Calculated properties

Task: estimate the PET-OMAD-S (machine-learned potential) result for Pd3Cu5 (Cmmm).
Answer: volume 12.6 Å³/atom